Calculated properties

Q: What does r2SCAN+rVV10 give for pyrochlore Y2Mn2O7?
A: The average electron effective mass is 1.02 m_0.

Q: What does rev-vdW-DF2 give for Ge4SSe2Te in No. 6 (remark: doubtful)?
A: The average electron effective mass is 0.25 m_0.

Task: estimate the PBE+D3(BJ) result for GaBP2 in No. 156 (+1.6% biaxial strain in the (0001) plane, other dimensions held).
Answer: average electron effective mass 0.33 m_0

Task: estimate the DFT-PBEsol result for zircon-type ScPO4 in No. 141 (+1.5% uniaxial strain along [110]) (remark: doubtful).
Answer: average electron effective mass 2.31 m_0

Q: What does DFT-PBEsol give for Ruddlesden–Popper Ba3Zr2O7 (+1.5% shear strain between [110] and [001])?
A: The average electron effective mass is 0.51 m_0.

Q: What does DFT-PBE give for MgZnSiGeO6 in No. 146 (-3% biaxial strain in the (0001) plane)?
A: The average electron effective mass is 0.35 m_0.

Task: estimate the DFT-PBE result for MgLaScO4 in I4mm.
Answer: average electron effective mass 0.65 m_0

Task: estimate the LAK result for a 2D slab of GeSe (+1.6% uniaxial strain in its plane, at right angles to a shortest lattice vector) (remark: doubtful: the k-points may have missed a band edge, or a crossing of bands).
Answer: average electron effective mass 0.33 m_0

Task: estimate the rSCAN result for wurtzite MgS.
Answer: average electron effective mass 0.27 m_0

Task: estimate the GFN1-xTB (tight binding) result for Mo2S3Se in No. 156 (+3.6% shear strain between [11-20] and [0001]) (remark: doubtful: it relaxed to a cell whose proportions differ from the given one's by over 8%).
Answer: average electron effective mass 0.81 m_0

Q: What does DFT-PBE give for YGaN2 in P-4m2?
A: The average electron effective mass is 0.22 m_0.

Task: estimate the DFT-PBEsol result for Ti2SnSiO8 in No. 47 (at 4 GPa).
Answer: average electron effective mass 0.81 m_0

Q: What does DFT-PBE give for the lanthanum scandium copper oxide LaScCu2O4 in No. 12?
A: The average electron effective mass is 0.73 m_0.

Task: estimate the DFT-PBE result for SnGe4Te5 in No. 8 (+2.4% biaxial strain in the (001) plane, other dimensions held).
Answer: average electron effective mass 0.25 m_0

Q: What does rev-vdW-DF2 give for Ge8SSe4Te3 in No. 6?
A: The average electron effective mass is 0.25 m_0.

Q: What does DFT (LDA) give for K3Sb in P63/mmc?
A: The average electron effective mass is 0.12 m_0.

Task: estimate the DFT (LDA) result for BeCdSi2P4 in No. 82.
Answer: average electron effective mass 0.34 m_0

Task: estimate the DFT (LDA) result for Y3ScO6 in R3 (+1% biaxial strain in the (10-10) plane) (remark: doubtful).
Answer: average electron effective mass 0.68 m_0

Q: What does WC give for orthorhombic PbCl2 (+3.6% biaxial strain in the (010) plane) (remark: doubtful: the k-points may have missed a band edge, or a crossing of bands)?
A: The average electron effective mass is 0.98 m_0.

Q: What does DFT-PBEsol give for the lanthanum yttrium aluminum oxide LaYAl2O6 in No. 121 (+2.4% biaxial strain in the (001) plane, other dimensions held)?
A: The average electron effective mass is 0.67 m_0.

Q: What does DFT-PBEsol give for InB2P3 in R3 (+2% biaxial strain in the (11-20) plane) (remark: doubtful: the gap is so narrow that the bands may be inverted)?
A: The average electron effective mass is 0.39 m_0.

Q: What does DFT-PBE give for TlInClBr in No. 99 (+2% uniaxial strain along [001], other dimensions held) (remark: doubtful)?
A: The average electron effective mass is 0.25 m_0.

Q: What does BLYP give for the aluminum indium gallium oxide Al2InGaO6 in No. 187?
A: The average electron effective mass is 0.28 m_0.

Task: estimate the rev-vdW-DF2 result for the hafnium platinum sulfide HfPtS4 in No. 10.
Answer: average electron effective mass 0.42 m_0